Calculated properties

compound	symmetry	theory	B_0 [GPa]
Mo3Sb4AsTe2	I4/mmm	r2SCAN+rVV10	124
Er3Co2Ge4	C2/m	r2SCAN	103